Cs2PdSb2 (Cmcm), (010) surface plane, 7.5 Å slab
functional: HSE06 hybrid DFT
E_vac − E_CBM: 1.18 eV